DFT results

amorphous Ga-Zn-O with Ga:Zn = 5:1, Ga atom (with a share of the trapped electrons; neighbours O at 1.84, 1.87 and 1.98 Å; nearest metal Ga at 2.43 Å; 1.54 Å from the defect) at an O vacancy holding one H (charge -1; as H on metal; the missing O was bonded to 3 Ga; nearest metals Ga at 1.5 Å, Ga at 1.5 Å, Ga at 1.8 Å, Ga at 3.3 Å and Ga at 3.5 Å) | r²SCAN (remark: not checked against measurements; a learned potential made the glass; metals trap two of the electrons; without the cell's charged background, about 0.2 eV higher per unit of positive charge; with the core hole its sign may differ) | initial-state Ga 1s core-level shift (CLS) from the mean Ga binding energy in the defect-free film: 0.07 eV | defect-induced initial-state shift in the Ga 1s binding energy of the same atom: -0.18 eV
amorphous In-Ga-O with In:Ga = 1:5, Ga atom (bonded to 4 O; 2.33 Å from the defect) at interstitial H (charge -1; as a hydroxyl; nearest metals Ga at 2.2 Å, Ga at 2.3 Å, Ga at 2.3 Å, Ga at 2.6 Å and Ga at 2.7 Å) | r²SCAN (remark: not checked against measurements; a learned potential made the glass; metals trap two of the electrons, and in HSE06 such forms are almost never as stable as charge +1; includes a lasting rearrangement of the glass; without the cell's charged background, about 0.2 eV higher per unit of positive charge; with the core hole its sign may differ) | initial-state Ga 1s core-level shift (CLS) from the mean Ga binding energy in the defect-free film: -0.37 eV | defect-induced initial-state shift in the Ga 1s binding energy of the same atom: 0.09 eV
amorphous Ga₂O₃ (a-Ga₂O₃), Ga atom (neighbours O at 1.90, 1.90, 1.95, 1.95 and 1.96 Å; nearest metal Ga at 2.97 Å; 3.22 Å from the defect) at interstitial H (charge +1; as a hydroxyl; nearest metals Ga at 2.5 Å, Ga at 2.5 Å, Ga at 2.7 Å, Ga at 2.9 Å and Ga at 3.1 Å) | r²SCAN (remark: not checked against measurements; a learned potential made the glass; without the cell's charged background, about 0.2 eV higher per unit of positive charge; with the core hole its sign may differ) | initial-state Ga 1s core-level shift (CLS) from the mean Ga binding energy in the defect-free film: 0.25 eV | defect-induced initial-state shift in the Ga 1s binding energy of the same atom: 0.44 eV
amorphous In-Ga-O with In:Ga = 1:1, Ga atom (bonded to 5 O; 2.92 Å from the defect) at interstitial H (charge -1; as H on metal; nearest metals In at 1.8 Å, Ga at 2.9 Å, Ga at 3.0 Å, Ga at 3.2 Å and Ga at 3.3 Å) | r²SCAN (remark: not checked against measurements; a learned potential made the glass; usually not the lowest form at this charge; without the cell's charged background, about 0.2 eV higher per unit of positive charge; with the core hole its sign may differ) | initial-state Ga 1s core-level shift (CLS) from the mean Ga binding energy in the defect-free film: -0.36 eV | defect-induced initial-state shift in the Ga 1s binding energy of the same atom: -0.15 eV
amorphous In-Ga-Zn oxide (In:Ga:Zn = 2:3:1), Ga atom (bonded to 4 O; 3.80 Å from the defect) at an O vacancy with one H 2.0 Å away (charge -1; as H on metal; the missing O was bonded to 1 In and 2 Ga; the metals nearest to the vacant site are In at 1.5 Å, Ga at 2.0 Å, Ga at 2.6 Å, Zn at 3.3 Å and Ga at 3.4 Å) | r²SCAN (remark: not checked against measurements; a learned potential made the glass; it may ionize in a larger cell; metals trap two of the electrons, and in HSE06 such forms are almost never as stable as charge +1; without the cell's charged background, about 0.2 eV higher per unit of positive charge; with the core hole its sign may differ) | initial-state Ga 1s core-level shift (CLS) from the mean Ga binding energy in the defect-free film: 0.23 eV | defect-induced initial-state shift in the Ga 1s binding energy of the same atom: 0.04 eV
amorphous In-Ga-O with In:Ga = 1:2, Ga atom (bonded to 4 O; 3.72 Å from the defect) at an O vacancy holding one H (charge -1; as H on metal; the missing O was bonded to 2 In and 2 Ga; nearest metals In at 1.8 Å, Ga at 2.0 Å, In at 2.1 Å, Ga at 2.5 Å and Ga at 3.7 Å) | r²SCAN (remark: not checked against measurements; a learned potential made the glass; metals trap two of the electrons, and in HSE06 such forms are almost never as stable as charge +1; without the cell's charged background, about 0.2 eV higher per unit of positive charge; with the core hole its sign may differ) | initial-state Ga 1s core-level shift (CLS) from the mean Ga binding energy in the defect-free film: 0.27 eV | defect-induced initial-state shift in the Ga 1s binding energy of the same atom: -0.14 eV
amorphous In-Ga-Zn-O (In:Ga:Zn = 1:2:1), Ga atom (bonded to 4 O; 2.68 Å from the defect) at interstitial H (charge -1; as a hydroxyl; nearest metals In at 2.6 Å, In at 2.6 Å, Ga at 2.7 Å, Ga at 2.8 Å and Ga at 3.0 Å) | r²SCAN (remark: not checked against measurements; a learned potential made the glass; metals trap two of the electrons, and in HSE06 such forms are almost never as stable as charge +1; includes a lasting rearrangement of the glass; without the cell's charged background, about 0.2 eV higher per unit of positive charge; with the core hole its sign may differ) | initial-state Ga 1s core-level shift (CLS) from the mean Ga binding energy in the defect-free film: 0.32 eV | defect-induced initial-state shift in the Ga 1s binding energy of the same atom: 0.54 eV
amorphous Ga-Zn oxide (Ga:Zn = 1:1), Ga atom (bonded to 4 O; 3.05 Å from the defect) at an O vacancy holding two H (charge +2; as one H on metal and a hydroxyl; the missing O was bonded to 1 Ga and 2 Zn; nearest metals Ga at 1.7 Å, Zn at 2.1 Å, Zn at 2.1 Å, Zn at 2.9 Å and Zn at 3.8 Å) | r²SCAN (remark: not checked against measurements; a learned potential made the glass; without the cell's charged background, about 0.2 eV higher per unit of positive charge; with the core hole its sign may differ) | initial-state Ga 1s core-level shift (CLS) from the mean Ga binding energy in the defect-free film: -0.25 eV | defect-induced initial-state shift in the Ga 1s binding energy of the same atom: 0.39 eV